DFT results

ErFe4Ge2 [P4_2/mnm]
functional: DFT-r2SCAN
occupation n_4p per Ge atom: 3.3
centre of gravity of the occupied Ge 4p states with respect to the Fermi energy: -3.59 eV

Y3AgSn3 [C2/m], 119Sn Mössbauer spectrum
functional: DFT-r2SCAN
⟨δ⟩ relative to CaSnO3 or SnO2: 1.82 mm/s

CaAu4ZnAl2 [R-3m]
functional: DFT-r2SCAN
L* (CIELAB colour): 87
colour parameter a*: 2
color parameter b*: 4
CIELAB chroma C*: 5

C10H12CdN10O4S2 [P2_1/c]
functional: r2SCAN+rVV10
bulk modulus B: 17.2 GPa